Calculated properties

At the HSE06 hybrid DFT level, Ge11Si5 [P3m1] shows a theoretical band gap of 0.65 eV.

According to DD-RSH-CAM, trigonal Y2InAlN4 [P3m1] has a theoretical band gap of 2.20 eV.

According to GW (G₀W₀@r²SCAN), orthorhombic AlHI [Immm] has a theoretical band gap of 1.16 eV.

According to r2SCAN meta-GGA, cubic SrBa [Pm-3m] has a theoretical band gap of 0.00 eV.

At the HSE06 hybrid DFT level, tetragonal RuGa3 [P4_2/mnm] shows a theoretical band gap of 0.83 eV.

As measured, unstrained Nb2O5 (amorphous) has a band gap of 3.4 eV. At the GW (G₀W₀@r²SCAN) level, R-Nb2O5 (uniaxial strain ε = +2% along [010]) shows a theoretical band gap of 3.71 eV.

Measurements on B2S3 (phase not stated) find a band gap of 3.7 eV. At the DFT (PBEsol) level, orthorhombic B2S3 [Cmc2_1] shows a theoretical band gap of 1.82 eV.

Experiment gives HfGe2 (Cmcm) a band gap of 0 eV (a metal, no gap). According to HSE03+SOC, HfGe2 [Cmcm] has a theoretical band gap of 0.00 eV.